Simulation summary

[PBEsol ΔSCF on r2SCAN+rVV10 geometries] hydroxylated wurtzite ZnO(10-10), with 3.0 terminal OH, 3.0 bridging OH and 3.0 H2O per nm², surface Zn atom (bonded to 4 O, and to O of the adsorbate; 1.3 Å below the adsorbate-free surface's top heavy atom) beside reacted hexafluoroacetylacetone (enol) (split into C5HF6O2 (on Zn) and H (on O)), coverage 0.75 per nm² (remark: its lab check passed, but had no case like this; other products may be lower): core-level Zn 2p3/2 binding-energy shift (relative to the substrate's own line) = 0.27 eV
[PBEsol ΔSCF on r2SCAN+rVV10 geometries] amorphous InGaZnO4 with 6.9 OH per nm², surface Zn atom (bonded to 4 O; 2.6 Å below the adsorbate-free surface's top heavy atom) beside intact adsorbed HF, coverage 0.86 per nm² (remark: its lab check passed, but had no case like this; one small patch, and a learned potential made the glass; the surface is metastable, as it has a lower form; at best metastable, as a reacted form is lower; a bond of the surface opens): core-level Zn 2p3/2 binding-energy shift (relative to the substrate's own line) = 0.19 eV
[r2SCAN ΔSCF on r2SCAN+rVV10 geometries] pristine monoclinic HfO2(001), Zn atom (bonded to 2 C, and to 2 O of the surface) of intact adsorbed ZnEt2, θ = 0.95 nm⁻² (remark: not checked against measurements; the surface is metastable, as it has a lower form): core-level Zn 2p3/2 binding-energy shift (relative to Zn bonded to 2 C in gaseous ZnEt2) = -1.57 eV, initial-state part of the Zn 2p3/2 shift (relative to Zn bonded to 2 C in gaseous ZnEt2) = -0.23 eV, final-state (screening) part of the Zn 2p3/2 shift (relative to Zn bonded to 2 C in gaseous ZnEt2) = -1.34 eV
[r2SCAN ΔSCF on r2SCAN+rVV10 geometries] zinc-blende ZnS(110), with one H2S for each top Zn, a third of them split into SH and H, surface Zn atom (bonded to 3 S, and to N of the adsorbate; 2.0 Å below the adsorbate-free surface's top heavy atom) beside reacted aniline (bonded to the surface, from which H2S came loose), coverage 0.82 per nm² (remark: its lab check passed, but had no case like this; the surface is metastable, as it has a lower form; other products may be lower): core-level Zn 2p3/2 binding-energy shift (relative to the substrate's own line) = 0.18 eV, initial-state part of the Zn 2p3/2 shift (relative to the substrate's own line) = -0.03 eV, final-state (screening) part of the Zn 2p3/2 shift (relative to the substrate's own line) = 0.21 eV